{"formula": "monoclinic Cd3AlGa2Sb3Te3", "sg": "Cm", "xc": "rSCAN", "remark": "doubtful: it includes the strain energy of another functional's geometry", "mixing energy relative to CdAlSbTe and CdGaSbTe in the R3m structure [meV per atom]": 0.963}
{"formula": "monoclinic Cd3Al2GaSb3Te3", "sg": "Cm", "xc": "rSCAN", "remark": "doubtful: it includes the strain energy of another functional's geometry", "mixing energy relative to CdAlSbTe and CdGaSbTe in the R3m structure [meV per atom]": 0.983}